DFT results

reaction Ru(Me-amd)2* + O* → Ru(CH3NC(CH2)NCH3)(Me-amd)* + OH* on Ru(10-11), Me-amd: N,N'-dimethylacetamidinate; RPBE//rev-vdW-DF2 (remark: this method puts whole depositions too far uphill); reaction energy (each species adsorbed separately) 0.27 eV
the reaction CH3NH* → CH3N* + H* on Mo(321); optB88-vdW//rev-vdW-DF2 (remark: not checked against measurements); reaction energy (each species adsorbed separately) -0.47 eV